Calculated properties

r²SCAN on HSE06 geometries run on wurtzite aluminum nitride in P6_3mc, #186, B_Al-Y_Al, charge +1, spin 1/2, about Cs symmetry, nucleus: Al with 4 N at 1.85 to 1.91 Å, 1.91 Å from the atom with the most spin, mean of 2 alike (remark: the isotropic part lacks core polarization) finished: isotropic component of the aluminum-27 hyperfine interaction = -26.3 MHz, ²⁷Al dipolar hyperfine coupling b (A_∥ = a_iso + 2b) = 1.15 MHz
DD-PBE0 on HSE06 geometries run on corundum (aluminum oxide), Mg_Al-Zr_Al, charge +1, spin 1/2, about C1 symmetry, nucleus: Al with 6 O at 1.85 to 1.95 Å, 3.28 Å from the atom with the most spin (remark: the isotropic part lacks core polarization) finished: isotropic component of the aluminum-27 hyperfine interaction = -8.81 MHz, ²⁷Al dipolar hyperfine coupling b (A_∥ = a_iso + 2b) = 0.59 MHz